Q: What does DFT-PBE give for the (110) surface of NiCuAl [F-43m] (3.9 Å film)?
A: The DOS within ~0.2 eV of E_F is 0.452 states/eV per atom.

Q: What does DFT (LDA) give for a sheet of InS [R3m] (2 layers)?
A: The cleavage energy is 0.26 J m-2.

Q: What does DFT-PBE give for orthorhombic Bi2Ca [Cmcm, no. 63]?
A: The DOS within ~0.2 eV of E_F is 0.377 states/eV per atom.

Q: What does MACE-MPA-0 (machine-learned potential) give for a neutral As vacancy (V_As) in trigonal AsGaInN [P3m1, no. 156] (36-atom supercell, referenced to the pure elements)?
A: The ΔE_f is 1.85 eV.

Q: What does PBE+D3(BJ) give for a sheet of InSbSTe2 [R3m] (2 layers)?
A: The theoretical direct gap E_g,dir is 0.781 eV.

Task: estimate the SevenNet-l3i5 (machine-learned potential) result for monoclinic ordered Sn0.125Si0.1875Ge0.6875 [Pm, no. 6].
Answer: K_0 58 GPa

Task: estimate the optB88-vdW result for a neutral Te vacancy (site 5 of 5) in W2Mo2Te5SSe2 [Cm] (24-atom cell, from the pure elements) (remark: doubtful: it includes the strain energy of another functional's geometry).
Answer: ΔE_f 1.82 eV

Task: estimate the DFT (LDA) result for the (10-10) facet of 2H-copper gallium oxide (5.1 Å thick).
Answer: EA 4.46 eV

Q: What does DFT-r2SCAN give for the (100) facet of tetragonal Os2Si2Th [I4/mmm, no. 139] (6.3 Å thick)?
A: The avg. NN distance r_NN is 2.525 angstrom, the slab thickness between the outermost nuclei is 4.300 angstrom and the minimum nearest-neighbour distance is 2.324 angstrom.

Q: What does DFT-PBE give for Ga incorporated on the Sn sublattice (Ga_Sn) in tetragonal stannous fluoride [P4_12_12, no. 92] (1 of 8 replaced)?
A: The net spin magnetisation per cell is 0.999 μB and the max. atomic spin moment m_s is 0.419 μB.

Q: What does DFT-PBE give for the (11-20) facet of rhombohedral AuPd [R-3m, no. 166] (8.6 Å thick)?
A: The WF is 5.06 eV.

Task: estimate the LAK result for a neutral Se vacancy (V_Se) in trigonal Hg2S2SeZn [P3m1, no. 156] (24-atom supercell, referenced to the pure elements) (remark: doubtful: it includes the strain energy of another functional's geometry).
Answer: ΔE_f 0.94 eV